Simulation summary

Formula; Space group; Theory; Least pitch of two waveguides at 633 nm [nm]
AuTaO3; C2/m; MPB, on r2SCAN with the gap of HSE06; 778
La2TiNbO3N3; P21; MPB, on r2SCAN with the gap of HSE06; 548